DFT results

bixbyite-phase Y2O3(111) after hydroxylation, with 3.1 OH/nm² in bridging positions, C atom (in C2F3O2; bonded to 3 F and C) of the adsorbed product of the step OH* + CF3COOH → O2CCF3* + H2O, at a coverage of 0.52/nm²; r2SCAN on r2SCAN+rVV10 geometries (remark: the product may have lower forms); ground-state q_Bader(C): 1.79 e
In-Zn-O in the amorphous phase (In:Zn at. ratio 5:1), O atom (bonded to 4 In at 2.09 to 2.28 Å) (the higher in coupling of 2 such), pristine structure from quench run 5; LAK on r2SCAN geometries (remark: such values missed their lab check; a learned potential made the glass); electric quadrupole coupling constant C_Q of the O-17 nucleus: 2.28 MHz
amorphous InGaZnO4 with 6.9 OH per nm², band of the antisymmetric C-H stretch of CH3 bonded to Al (4 modes per cell) at the reacting site after the step O-H* + AlMe3 → O-AlMe2* + CH4, 1.2 nm² cell; r2SCAN+rVV10 (remark: not checked against measurements; one small patch, and a learned potential made the glass; the product may have lower forms); out-of-plane IR intensity per cell: 23 km/mol
4H-CSi, pair made of C on the Si site and a Mg atom occupying a Si lattice site, 4H polytype, charge 0, spin 1, on the hexagonal site of Si and the quasi-cubic site of Si, about C1 symmetry, nucleus: Si with 4 C at 1.82 to 1.89 Å, 1.86 Å from the atom with the most spin; DD-PBE0 on HSE06 geometries (remark: the ground state is unsure); atomic spin population (Voronoi partitioning): 0.011 electrons